DFT results

Formula	Symmetry	System	Functional	Remark	Electronic density of states near the Fermi level (within about 0.2 eV) [states/eV per atom]
MoPtSe2Te2	-	two-dimensional crystal	r2SCAN	doubtful: a missing or small moment may come from starting with too little spin, or none	0.569
Ta2AsP	Imm2	-0.75% biaxial strain in the (001) plane	LDA	-	0.141